Simulation summary

formula, space group, theory, result, measured
superhydrous phase B (Mg10Si3O14(OH)4), "Pnnm, orthorhombic", r²SCAN, dE_g/dP 63.4 meV/GPa; theoretical V(dE_g/dV) -9.63 eV; theoretical dE_g^dir/d ln V -9.63 eV; modulus of hydrostatic compression 152 GPa, "bulk modulus = 132 GPa (superhydrous phase B, 300 K)"
Ti4C2BiSb, "P-6m2, hexagonal", r²SCAN, Ti 3d PDOS per atom integrated over occupied states 2.9; EF-referenced center of mass of the occupied Ti 3d partial DOS -2.54 eV; C 2p PDOS per atom integrated over occupied states 3.4; EF-referenced center of mass of the occupied C 2p partial DOS -3.63 eV; Bi 6s PDOS per atom integrated over occupied states 1.8; EF-referenced center of mass of the occupied Bi 6s partial DOS -11.84 eV, -